Computed values

crystal, space group, functional, mean distance from B to its 4 nearest neighbours [Å]
monoclinic InGaB2Sb4, No. 8, PBE, 2.388